Simulation summary

When L12 trinickel silicide is calculated with DFT-PBEsol, the DOS within ~0.2 eV of E_F is 0.553 states/eV per atom and the mean Fermi velocity ⟨v_F⟩ is 1.511 10⁵ m/s.
When Ru₂Pt₃ (space group R3̄m) (ε_biax = +2.4% in the (0001) plane) is calculated with DFT-r2SCAN, the lowest Γ-point phonon frequency excluding acoustic modes (imaginary reported as negative) is 54.86 cm⁻¹.
We ran rigid-ion Morse (force field) on thortveitite-type scandium pyrogermanate (space group C2/m) (ε_biax = +0.75% in the (100) plane) and found that its strain-induced change in total energy is 1.153 meV per atom and its mean in-plane normal stress in the tension-positive convention is 1.936 GPa.
When CaIr₂Al₃ (space group P4/mmm) is calculated with DFT-PBEsol, the DOS within ~0.2 eV of E_F is 0.264 states/eV per atom, the Hill-averaged shear modulus G_H is 83.67 GPa, the aggregate Young's modulus Y (VRH) is 205.4 GPa, the C11 is 269.6 GPa, the C12 is 60.87 GPa and the C13 is 79.48 GPa.
When Mg₂STe (space group R3̄m) is calculated with DFT-PBEsol, the mean atomic volume is 21 Å3/atom.
When Ag₂Cu₃Zn (space group P4/mmm) is calculated with optB88-vdW, the lowest Γ-point phonon frequency excluding acoustic modes (imaginary reported as negative) is 67.51 cm⁻¹.
We ran SCAN on Mn₃WV₈ (space group P4̄m2) (remark: doubtful) and found that its net spin moment is 0.4 μB per atom.
When Be2Zn3S3Te2 (space group R3m) is calculated with DFT-PBEsol, the mean atomic volume is 20 Å3/atom.